Relaxed structures from a DFT study of these cases:
- an antiparallel bilayer of Sb2Te3 in AbCaB CbAcB stacking; sites lettered from the bottom, anions in capitals
- an antiparallel bilayer of Sb2Te3 midway between AbCaB CbAcB and AbCaB AcBaC stacking; sites lettered from the bottom, anions in capitals
- an antiparallel bilayer of Sb2Te3 in AbCaB BaCbA stacking; sites lettered from the bottom, anions in capitals
- an antiparallel bilayer of Sb2Te3 sliding from AbCaB CbAcB to AbCaB AcBaC stacking; sites lettered from the bottom, anions in capitals
- an antiparallel bilayer of Sb2Te3 with its upper layer shifted 1/6 of the cell's long diagonal from AbCaB BaCbA stacking; sites lettered from the bottom, anions in capitals
- an antiparallel bilayer of Sb2Te3 with its upper layer shifted 5/12 of the cell's long diagonal from AbCaB BaCbA stacking; sites lettered from the bottom, anions in capitals

They can include metastable forms, forms that only their symmetry keeps from distorting, and reference structures, such as a clean host or a free molecule. Many lattices were held, and may come from another functional.

A free-standing sheet (4 Sb and 6 Te atoms), relaxed in r2SCAN+rVV10:
10
Lattice="3.6917 -2.1314 0 3.6917 2.1314 0 0 0 32" pbc="T T F"
Te 0 0 6.62
Sb 2.461 0 8.321
Te 4.922 0 10.311
Sb 0 0 12.298
Te 2.461 0 14.006
Te 2.461 0 17.994
Sb 0 0 19.702
Te 4.922 0 21.689
Sb 2.461 0 23.679
Te 0 0 25.38

A free-standing sheet (4 Sb and 6 Te atoms), relaxed in r2SCAN+rVV10 with the layers' lateral shift held:
10
Lattice="3.6917 -2.1314 0 3.6917 2.1314 0 0 0 32" pbc="T T F"
Te 0.004 0 6.806
Sb 2.486 0 8.506
Te 4.915 0 10.497
Sb 0.004 0 12.484
Te 2.435 0 14.194
Te 3.717 0 17.806
Sb 1.233 0 19.516
Te 6.157 0 21.503
Sb 3.667 0 23.494
Te 1.223 0 25.195

A free-standing sheet (4 Sb and 6 Te atoms), relaxed in r2SCAN+rVV10:
10
Lattice="3.6917 -2.1314 0 3.6917 2.1314 0 0 0 32" pbc="T T F"
Te 0 0 7.058
Sb 2.461 0 8.759
Te 4.922 0 10.749
Sb 0 0 12.739
Te 2.461 0 14.45
Te 4.922 0 17.548
Sb 2.461 0 19.261
Te 0 0 21.251
Sb 4.922 0 23.242
Te 2.461 0 24.943

A free-standing sheet (4 Sb and 6 Te atoms), relaxed in r2SCAN+rVV10 with the layers' lateral shift held:
10
Lattice="3.6917 -2.1314 0 3.6917 2.1314 0 0 0 32" pbc="T T F"
Te 0.003 0 7.021
Sb 2.45 0 8.721
Te 4.929 0 10.711
Sb 7.374 0 12.7
Te 2.473 0 14.411
Te 5.528 0 17.588
Sb 3.066 0 19.3
Te 0.617 0 21.289
Sb 5.547 0 23.28
Te 3.084 0 24.98

A free-standing sheet (4 Sb and 6 Te atoms), relaxed in r2SCAN+rVV10 with the layers' lateral shift held:
10
Lattice="3.6917 -2.1314 0 3.6917 2.1314 0 0 0 32" pbc="T T F"
Te 0.007 0 6.983
Sb 2.46 0 8.684
Te 4.927 0 10.675
Sb 7.371 0 12.664
Te 2.463 0 14.376
Te 6.155 0 17.624
Sb 3.679 0 19.336
Te 1.236 0 21.325
Sb 6.152 0 23.316
Te 3.699 0 25.017

A free-standing sheet (2 Sb and 3 Te atoms), relaxed in r2SCAN+rVV10:
5
Lattice="3.6659 -2.1314 0 3.6659 2.1314 0 0 0 22" pbc="T T F"
Te 7.319 0 7.296
Sb 2.436 0 9.004
Te 4.888 0 11
Sb 0.008 0 12.996
Te 2.457 0 14.704

A free-standing sheet (2 Sb and 3 Te atoms), relaxed in r2SCAN+rVV10:
5
Lattice="3.7175 -2.1314 0 3.7175 2.1314 0 0 0 22" pbc="T T F"
Te 0.013 0 7.32
Sb 2.486 0 9.016
Te 4.957 0 11
Sb 7.428 0 12.984
Te 2.466 0 14.68

A free-standing sheet (4 Sb and 6 Te atoms), relaxed in rev-vdW-DF2:
10
Lattice="3.7027 -2.1378 0 3.7027 2.1378 0 0 0 33" pbc="T T F"
Te 0 0 7.13
Sb 2.468 0 8.847
Te 4.937 0 10.847
Sb 0 0 12.842
Te 2.468 0 14.572
Te 2.468 0 18.428
Sb 0 0 20.158
Te 4.937 0 22.153
Sb 2.468 0 24.153
Te 0 0 25.87

A free-standing sheet (4 Sb and 6 Te atoms), relaxed in rev-vdW-DF2 with the layers' lateral shift held:
10
Lattice="3.7027 -2.1378 0 3.7027 2.1378 0 0 0 33" pbc="T T F"
Te 0.007 0 7.324
Sb 2.496 0 9.041
Te 4.93 0 11.041
Sb 0.002 0 13.037
Te 2.439 0 14.769
Te 3.732 0 18.231
Sb 1.239 0 19.963
Te 6.175 0 21.959
Sb 3.676 0 23.959
Te 1.223 0 25.677

A free-standing sheet (4 Sb and 6 Te atoms), relaxed in rev-vdW-DF2:
10
Lattice="3.7027 -2.1378 0 3.7027 2.1378 0 0 0 33" pbc="T T F"
Te 0 0 7.595
Sb 2.468 0 9.313
Te 4.937 0 11.314
Sb 0 0 13.315
Te 2.468 0 15.049
Te 4.937 0 17.949
Sb 2.468 0 19.687
Te 0 0 21.685
Sb 4.937 0 23.687
Te 2.468 0 25.405

A free-standing sheet (4 Sb and 6 Te atoms), relaxed in rev-vdW-DF2 with the layers' lateral shift held:
10
Lattice="3.7027 -2.1378 0 3.7027 2.1378 0 0 0 33" pbc="T T F"
Te 0.001 0 7.553
Sb 2.455 0 9.271
Te 4.943 0 11.271
Sb 7.397 0 13.271
Te 2.484 0 15.005
Te 5.541 0 17.994
Sb 3.073 0 19.73
Te 0.619 0 21.728
Sb 5.566 0 23.73
Te 3.096 0 25.447

A free-standing sheet (4 Sb and 6 Te atoms), relaxed in rev-vdW-DF2 with the layers' lateral shift held:
10
Lattice="3.7027 -2.1378 0 3.7027 2.1378 0 0 0 33" pbc="T T F"
Te 0.007 0 7.516
Sb 2.467 0 9.234
Te 4.942 0 11.234
Sb 7.392 0 13.232
Te 2.47 0 14.968
Te 6.173 0 18.032
Sb 3.689 0 19.768
Te 1.24 0 21.766
Sb 6.17 0 23.766
Te 3.71 0 25.484

A free-standing sheet (2 Sb and 3 Te atoms), relaxed in rev-vdW-DF2:
5
Lattice="3.6768 -2.1378 0 3.6768 2.1378 0 0 0 22" pbc="T T F"
Te 7.34 0 7.269
Sb 2.443 0 8.994
Te 4.902 0 11
Sb 0.008 0 13.006
Te 2.464 0 14.731

A free-standing sheet (2 Sb and 3 Te atoms), relaxed in rev-vdW-DF2:
5
Lattice="3.7286 -2.1378 0 3.7286 2.1378 0 0 0 22" pbc="T T F"
Te 0.013 0 7.294
Sb 2.493 0 9.007
Te 4.971 0 11
Sb 7.45 0 12.993
Te 2.473 0 14.706

A free-standing sheet (4 Sb and 6 Te atoms), relaxed in optB86b-vdW:
10
Lattice="3.6955 -2.1336 0 3.6955 2.1336 0 0 0 33" pbc="T T F"
Te 0 0 7.129
Sb 2.464 0 8.848
Te 4.927 0 10.847
Sb 0 0 12.842
Te 2.464 0 14.574
Te 2.464 0 18.426
Sb 0 0 20.158
Te 4.927 0 22.153
Sb 2.464 0 24.152
Te 0 0 25.871

A free-standing sheet (4 Sb and 6 Te atoms), relaxed in optB86b-vdW with the layers' lateral shift held:
10
Lattice="3.6955 -2.1336 0 3.6955 2.1336 0 0 0 33" pbc="T T F"
Te 0.007 0 7.321
Sb 2.491 0 9.04
Te 4.921 0 11.04
Sb 0.001 0 13.036
Te 2.434 0 14.77
Te 3.725 0 18.23
Sb 1.237 0 19.964
Te 6.163 0 21.96
Sb 3.669 0 23.96
Te 1.221 0 25.679

A free-standing sheet (4 Sb and 6 Te atoms), relaxed in optB86b-vdW:
10
Lattice="3.6955 -2.1336 0 3.6955 2.1336 0 0 0 33" pbc="T T F"
Te 0 0 7.592
Sb 2.464 0 9.312
Te 4.927 0 11.312
Sb 0 0 13.314
Te 2.464 0 15.049
Te 4.927 0 17.949
Sb 2.464 0 19.688
Te 0 0 21.687
Sb 4.927 0 23.689
Te 2.464 0 25.408

A free-standing sheet (4 Sb and 6 Te atoms), relaxed in optB86b-vdW with the layers' lateral shift held:
10
Lattice="3.6955 -2.1336 0 3.6955 2.1336 0 0 0 33" pbc="T T F"
Te 0 0 7.55
Sb 2.45 0 9.269
Te 4.933 0 11.27
Sb 7.382 0 13.269
Te 2.479 0 15.005
Te 5.531 0 17.994
Sb 3.068 0 19.732
Te 0.618 0 21.73
Sb 5.555 0 23.731
Te 3.09 0 25.45

A free-standing sheet (4 Sb and 6 Te atoms), relaxed in optB86b-vdW with the layers' lateral shift held:
10
Lattice="3.6955 -2.1336 0 3.6955 2.1336 0 0 0 33" pbc="T T F"
Te 0.007 0 7.513
Sb 2.463 0 9.232
Te 4.933 0 11.233
Sb 7.378 0 13.231
Te 2.465 0 14.968
Te 6.161 0 18.032
Sb 3.683 0 19.769
Te 1.237 0 21.767
Sb 6.158 0 23.768
Te 3.702 0 25.487

A free-standing sheet (2 Sb and 3 Te atoms), relaxed in optB86b-vdW:
5
Lattice="3.6696 -2.1336 0 3.6696 2.1336 0 0 0 22" pbc="T T F"
Te 7.326 0 7.267
Sb 2.439 0 8.994
Te 4.893 0 11
Sb 0.008 0 13.006
Te 2.46 0 14.733

A free-standing sheet (2 Sb and 3 Te atoms), relaxed in optB86b-vdW:
5
Lattice="3.7213 -2.1336 0 3.7213 2.1336 0 0 0 22" pbc="T T F"
Te 0.013 0 7.293
Sb 2.489 0 9.007
Te 4.962 0 11
Sb 7.435 0 12.993
Te 2.468 0 14.707

A free-standing sheet (4 Sb and 6 Te atoms), relaxed in LDA:
10
Lattice="3.6443 -2.1041 0 3.6443 2.1041 0 0 0 32" pbc="T T F"
Te 0 0 6.816
Sb 2.43 0 8.508
Te 4.859 0 10.468
Sb 0 0 12.423
Te 2.43 0 14.134
Te 2.43 0 17.866
Sb 0 0 19.577
Te 4.859 0 21.532
Sb 2.43 0 23.492
Te 0 0 25.184

A free-standing sheet (4 Sb and 6 Te atoms), relaxed in LDA with the layers' lateral shift held:
10
Lattice="3.6443 -2.1041 0 3.6443 2.1041 0 0 0 32" pbc="T T F"
Te 0.005 0 7.013
Sb 2.453 0 8.705
Te 4.854 0 10.665
Sb 0.003 0 12.622
Te 2.404 0 14.336
Te 3.67 0 17.663
Sb 1.219 0 19.378
Te 6.077 0 21.335
Sb 3.62 0 23.295
Te 1.205 0 24.987

A free-standing sheet (4 Sb and 6 Te atoms), relaxed in LDA:
10
Lattice="3.6443 -2.1041 0 3.6443 2.1041 0 0 0 32" pbc="T T F"
Te 0 0 7.293
Sb 2.43 0 8.987
Te 4.859 0 10.948
Sb 0 0 12.913
Te 2.43 0 14.633
Te 4.859 0 17.365
Sb 2.43 0 19.09
Te 0 0 21.051
Sb 4.859 0 23.013
Te 2.43 0 24.706

A free-standing sheet (4 Sb and 6 Te atoms), relaxed in LDA with the layers' lateral shift held:
10
Lattice="3.6443 -2.1041 0 3.6443 2.1041 0 0 0 32" pbc="T T F"
Te 0.002 0 7.251
Sb 2.416 0 8.944
Te 4.865 0 10.905
Sb 7.278 0 12.867
Te 2.446 0 14.588
Te 5.452 0 17.411
Sb 3.022 0 19.134
Te 0.61 0 21.094
Sb 5.48 0 23.056
Te 3.05 0 24.749

A free-standing sheet (4 Sb and 6 Te atoms), relaxed in LDA with the layers' lateral shift held:
10
Lattice="3.6443 -2.1041 0 3.6443 2.1041 0 0 0 32" pbc="T T F"
Te 0.009 0 7.216
Sb 2.43 0 8.908
Te 4.864 0 10.869
Sb 7.273 0 12.83
Te 2.43 0 14.551
Te 6.075 0 17.449
Sb 3.629 0 19.17
Te 1.22 0 21.131
Sb 6.074 0 23.092
Te 3.653 0 24.784

A free-standing sheet (2 Sb and 3 Te atoms), relaxed in LDA:
5
Lattice="3.6188 -2.1041 0 3.6188 2.1041 0 0 0 22" pbc="T T F"
Te 7.225 0 7.332
Sb 2.405 0 9.034
Te 4.825 0 11
Sb 0.007 0 12.966
Te 2.426 0 14.668

A free-standing sheet (2 Sb and 3 Te atoms), relaxed in LDA:
5
Lattice="3.6698 -2.1041 0 3.6698 2.1041 0 0 0 22" pbc="T T F"
Te 0.013 0 7.358
Sb 2.454 0 9.047
Te 4.893 0 11
Sb 7.332 0 12.953
Te 2.434 0 14.642

A free-standing sheet (4 Sb and 6 Te atoms), relaxed in r2SCAN+rVV10 with the layers' lateral shift held:
10
Lattice="3.6917 -2.1314 0 3.6917 2.1314 0 0 0 32" pbc="T T F"
Te 3.697 2.123 6.907
Sb 2.459 -0.026 8.608
Te 4.926 0.004 10.599
Sb 7.374 0.003 12.587
Te 2.463 0.027 14.298
Te 6.155 0.506 17.702
Sb 3.682 0.53 19.413
Te 1.235 0.529 21.401
Sb 6.151 0.559 23.392
Te 3.697 0.541 25.093
